Calculated properties

At the r2SCAN+rVV10 level, the reaction N(surface) + 3 HF(g) → 3 F(surface) + NH3(g) on initially bare ZrN(100), after replacing 1.2 N per nm² by 3 F each (0.84 nm² cell) (remark: not checked against measurements) shows a mean energy of reaction for building up this coverage from zero of -4.66 eV.
According to r2SCAN meta-GGA, a Pt(Al) center in alpha-alumina [R-3c] (spin-polarized, total moment 2 μB at charge state -1 and 1 μB at charge state -2) (remark: one charge is never the lowest (negative U); such values missed their lab check) has an energy released on relaxing charge state -1 from the equilibrium geometry of charge state -2 to its own of 2.43 eV, a Huang–Rhys factor in charge state -1, starting from the geometry of charge state -2 of 110, an effective mode energy in charge state -1, one-dimensional -1/-2 configuration coordinate of 20 meV, an energy released on relaxing charge state -2 from the equilibrium geometry of charge state -1 to its own of 1.76 eV, a Huang–Rhys factor in charge state -2, starting from the geometry of charge state -1 of 97 and an effective mode energy in charge state -2, one-dimensional -1/-2 configuration coordinate of 15 meV.
At the RPBE//rev-vdW-DF2 level, the bond-breaking step HCOOH* → HCOO* + hydrogen adatom on rhodium (111) with a preadsorbed PF3 density of 3.0 nm⁻² (1.01 nm² surface supercell) shows a reaction barrier measured from the adsorbed reactant of 0.55 eV and a reverse activation barrier from the separately adsorbed products of 0.92 eV.
According to rev-vdW-DF2, the reaction ZrCl4* + Al* → ZrCl3* + AlCl* on Al-terminated D023-ZrAl3(110) (remark: the saddle is only one stage's, and another may be higher; the barrier may be too low, as DFT didn't follow the whole path; DFT didn't follow the whole path) has a TS Zr···Cl distance (bond cleavage) of 3.28 Å, a Cl···Al distance in the TS geometry (bond making) of 2.17 Å, an absolute value of the transition-state imaginary frequency, frozen slab of 81 cm-1, a Bader charge on the adsorbate in the transition state (net) of -1.36 e and a ZPE(TS) − ZPE(reactant state) of 0.00 eV.
At the r2SCAN ΔSCF on r2SCAN+rVV10 geometries level, a C atom (in a molecule with no bond to the surface; bonded to 3 H and Si; one of 2 alike) of intact adsorbed SiMe2(NMe2)2 on amorphous Si3N4 with 4.3 NH2 and 4.3 NH per nm² (coverage 0.86 per nm²) (remark: its lab check passed, but had no case like this; one small patch, and a learned potential made the glass; the surface is metastable, as it has a lower form) shows a C 1s core-level binding energy (CLBE, from the surface's pre-adsorption vacuum level, aligned to one measured peak) of 289.01 eV.
According to binary-encounter-Bethe (BEB) theory on G0W0 levels//ωB97X-D3(BJ), gaseous Si(O)HMe (name: hydrido(methyl)oxosilicon) (remark: not checked against measurements) has a total electron ionization cross section at 100 eV of 8.03 Å², a total electron ionization cross section at 200 eV of 6.40 Å², a total electron ionization cross section at 500 eV of 3.76 Å² and a total electron ionization cross section at 1000 eV of 2.28 Å².
At the r2SCAN meta-GGA level, an O atom (bonded to 1 In and 2 Zn; 3.09 Å from the defect) at an O vacancy holding one H (charge -1; as H on metal; the missing O was bonded to 1 In, 1 Ga and 2 Zn; nearest metals In at 2.0 Å, Zn at 2.0 Å, Zn at 2.1 Å, Ga at 2.2 Å and Zn at 3.4 Å) in amorphous mixed oxide of indium, gallium and zinc in the atomic proportions 1:1:2 (remark: such values missed their lab check; a learned potential made the glass; metals trap two of the electrons, and in HSE06 such forms are almost never as stable as charge +1) shows a C_Q(¹⁷O) of 3.65 MHz and an asymmetry parameter η of the electric field gradient tensor of 0.36.
According to r2SCAN meta-GGA, He trapped at a vacancy in Pt [Fm-3m] (He next to 12 Pt, including the vacancy's formation, He taken from He gas) (remark: not checked against measurements; run without spin, though r2SCAN would give the crystal moments) has an E_sol (no ZPE) of 1.81 eV and a zero-point-corrected energy of solution ΔE_sol of 1.90 eV.
According to rev-vdW-DF2//r2SCAN+rVV10, the reaction 1/2 H2(g) → H(surface) on monolayer MoS2 with 8.6 H per nm² adsorbed (surface unit cell of 1.40 nm²) (remark: not checked against measurements; a rebuilt layer, which a real surface needn't reach; its electronic state is in doubt) has a mean energy of reaction for building up this coverage from zero of 0.88 eV and an interval-averaged reaction energy (coverage from 5.7/nm² to the current coverage) of 0.54 eV.
At the DFT (PBEsol) level, the band of the antisymmetric C-H stretch of CH3 bonded to N (the highest in wavenumber of 3 such; 2 modes per cell) at the reacting site after the step Ti(NMe2)4 → Ti(NMe2)3* + NMe2* on bare Ir(111) (1.0 nm² cell) (remark: the product may have lower forms) shows a mean bond length ⟨r⟩ of the stretching bonds of 1.100 Å.
At the optB88-vdW//rev-vdW-DF2 level, the reaction Mo((CH3)3CN)2(N(CH3)2)2(g) + 2 SiH3CH3(g) → MoSi2(s) + 2 CH3C(CH2)CH3(g) + 2/3 CH2CCH2(g) + 2 CH3NCH2(g) + 20/3 H2(g) + N2(g) (remark: this method missed its lab check, putting depositions too far uphill) shows an electronic energy of reaction of 5.29 eV, a Gibbs free energy of reaction at 200 °C and 1 bar partial pressure of each gas of -1.76 eV, a Gibbs free energy of reaction at 300 °C and 1 bar partial pressure of each gas of -2.99 eV and a Gibbs free energy of reaction at 400 °C and 1 bar partial pressure of each gas of -4.22 eV.
At the PBEsol ΔSCF on r2SCAN geometries level, an O atom (bonded to 3 Zr at 2.07 to 2.23 Å; 0.6 Å from the defect's centre; 4.5 Å into the amorphous ZrO2 from the electrode's outer plane) at an O vacancy (3.9 Å into the amorphous ZrO2 from the electrode's outer plane) in a stack of amorphous ZrO2 between TiN(001) electrodes with 5.2 more O per nm² (remark: atoms' shifts narrowly missed their lab check; one small model of the interface; includes a wider rearrangement of the stack; atoms move off their sites; the defect has rebonded away from its first site) shows an O 1s BE shift vs. the same atom without the defect of 0.28 eV, an initial-state contribution to the O 1s core-level shift relative to the same atom without the defect of 0.29 eV and a screening part of the defect-induced O 1s core-level shift (same atom, with vs. without the defect) of -0.01 eV.
At the r2SCAN+rVV10 level, a gain peak (mostly the rock of CH3 bonded to N; the higher in wavenumber of 2 such) in the infrared difference spectrum (after less before, reacting groups only, field normal to the surface, 20 cm-1 line width) of the step SiMe2(NMe2)2 → SiMe2(NMe2)* + NMe2* on clean (-111) surface of HfO2 in the monoclinic phase (1.3 nm² supercell) (remark: such values missed their lab check in r2SCAN+rVV10; the product may have lower forms) shows a harmonic wavenumber of 1256 cm-1.
According to HSE06 hybrid DFT, N on O's site next to a vacancy of Y in cubic Y2O3 [Ia-3] (charge +1, spin 1/2, on the Y site with 6 O at a mean 2.28 Å, about C1 symmetry, nucleus: Y with 6 O at 2.16 to 2.80 Å, 3.72 Å from the atom with the most spin) (remark: the isotropic part lacks core polarization) has a ⁸⁹Y hyperfine A-tensor eigenvalue of smallest magnitude of -0.66 MHz, a ⁸⁹Y HFC principal value (middle in magnitude) of -0.69 MHz and a largest-magnitude principal component of A(⁸⁹Y) of -1.34 MHz.
At the LAK on r2SCAN geometries level, an O atom (bonded to 2 In and 2 Zn at 1.94 to 2.22 Å) in amorphous In-Zn mixed oxide with a molar In-to-Zn ratio of 2:1 (quenched sample no. 7, free of defects) (remark: such values missed their lab check; a learned potential made the glass) shows a C_Q(¹⁷O) of 1.86 MHz.
At the HSE06-D3(BJ)//r2SCAN+rVV10 level, the reaction O-H* + TiCl4 → O-TiCl3* + HCl (first ligand exchange) on hydroxylated rutile SnO2(110) with 4.7 terminal OH and 4.7 bridging OH per nm² (surface cell area 1.29 nm²) (remark: r2SCAN+rVV10 missed its lab check on barriers; sensitive to the slab's thickness; the saddle may be that of another motion) shows a forward barrier from an intermediate state of 1.01 eV, an apparent activation energy (TS relative to the separated reactants) of -0.59 eV and a backward barrier from an intermediate of 0.66 eV.